crystal; symmetry; case; theory; result
HfRhPtAl intermetallic; No. 119; gallium incorporated on the aluminum sublattice, 1 in 8; PBEsol+DMFT; "largest persistent d-electron local moment in the paramagnet 0.051 μ_B; maximum short-time (τ = 0) d-shell moment 1.191 μ_B"
Mn2Fe2Co3 intermetallic; No. 44; -; PBEsol+DMFT; "largest persistent d-electron local moment in the paramagnet 0.779 μ_B; maximum short-time (τ = 0) d-shell moment 2.200 μ_B; effective mass enhancement 1.868"
scheelite-type potassium perruthenate(001) surface; -; 12.6 Å film; PBEsol+DMFT; "largest persistent d-electron local moment in the paramagnet 0.553 μ_B; maximum short-time (τ = 0) d-shell moment 1.721 μ_B"
nickel bismuth oxide NiBi2O6; No. 136; (001) face, 19.5 Å film; PBEsol+DMFT; "largest persistent d-electron local moment in the paramagnet 1.553 μ_B; maximum short-time (τ = 0) d-shell moment 1.712 μ_B; effective mass enhancement 2.209"